Computed values

| Formula | Symmetry | Method | ΔE$_f$ [eV atom⁻¹] |
|---|---|---|---|
| RbTl2UI6 | No. 146 | r2SCAN+U | -1.16 |